Simulation summary

1. YPd2Al4 in Pnma: r2SCAN meta-GGA ε″ (interband, 3 eV) 14, ε″ (interband, 5 eV) 6.7
2. Pt5Ag2Zn in I4/mmm: r2SCAN meta-GGA cell volume per atom 15.5 Å³ per atom
3. LaRuPF in P4/nmm: r2SCAN meta-GGA La magnetic moment 0.05 μ_B, Ru magnetic moment 0.05 μ_B
4. ErU2O2S3 in I4/mmm: r2SCAN meta-GGA electric field gradient (EFG) Vzz at oxygen nuclei 0.95 ×10²¹ V/m², O-site field-gradient asymmetry parameter 0.21, magnitude of CQ(O) 0.586 MHz, O NQR frequency ν_NQR (highest line) 0.174 MHz
5. Cs3RbNp2Te6 in C2/m: r2SCAN+rVV10 ΔHf -1.25 eV/atom
6. Na5CeSe4 in Immm: HSE06 hybrid DFT calculated minimum direct band gap 2.93 eV
7. BiAu5S4 in P-1: r2SCAN meta-GGA ΔE(VB1–VB2) 0.87 eV
8. ScIrF6 in R-3: r2SCAN shifted to the HSE06 gap direct absorption onset at α = 1 μm⁻¹ 4.35 eV, calculated onset–gap separation (E_onset − E_gap) 0.11 eV, direct absorption onset at α = 10 μm⁻¹ 5.72 eV, α_direct at λ = 589 nm 0.00 per μm, ideal solar cell efficiency η (thickness L = 0.5 μm, direct absorption) 0.0 %
9. La5In4Sn in P4/mmm: r2SCAN meta-GGA density of states at the Fermi energy 0.68 per eV per atom
10. Mg14ZrGa in Amm2: r2SCAN meta-GGA real part of the dielectric constant at a wavelength of 633 nm -24, dielectric loss factor ε″ at 633 nm wavelength 20
11. Mg2SbSe in R-3m: r2SCAN meta-GGA shortest Mg–Se distance 2.72 Å, shortest Mg–Sb distance 2.98 Å
12. monoclinic WO2 in P21/c: r2SCAN+U avg. Bader charge (W) 2.47 e, avg. Bader charge (O) -1.24 e
13. Sc3RuAl3Sn2 in P-62m: r2SCAN meta-GGA electric field gradient (EFG) Vzz at tin nuclei -7.98 ×10²¹ V/m², Sn-site field-gradient asymmetry parameter 0.00
14. YAu2Sb in I4/mmm: r2SCAN meta-GGA ε″ (interband, 0.5 eV) 19, ε″ (interband, 0.75 eV) 22, ε″ (interband, 1 eV) 34, ε″ (interband, 1.25 eV) 30, ε″ (interband, 1.5 eV) 23, ε″ (interband, 2 eV) 22
15. CuInGeSe4 in I-4: r2SCAN+rVV10 electric field gradient (EFG) Vzz at copper nuclei 0.105 ×10²¹ V/m², Cu-site field-gradient asymmetry parameter 0.00, magnitude of CQ(Cu) 0.558 MHz, Cu NQR frequency ν_NQR (highest line) 0.279 MHz, electric field gradient (EFG) Vzz at indium nuclei 0.56 ×10²¹ V/m², In-site field-gradient asymmetry parameter 0.00
16. RhAgSn4 in I4/mcm: r2SCAN meta-GGA ΔHf -0.13 eV/atom